non-crystalline InGaZnO₄, O atom (of a hydroxyl; neighbours Zn at 2.07 Å (which has 5 O), Zn at 2.09 Å (5 O), In at 2.26 Å (7 O); H at 0.988 Å; 0.99 Å from the defect) at interstitial H (charge +1; as a hydroxyl; nearest metals Zn at 2.2 Å, Zn at 2.4 Å, Zn at 2.7 Å, In at 2.7 Å and In at 2.9 Å); HSE06 ΔSCF on r²SCAN geometries (remark: a learned potential made the glass; without the cell's charged background, about 0.2 eV higher per unit of positive charge); O 1s XPS binding energy shift vs. the mean over O atoms in the defect-free film: 0.73 eV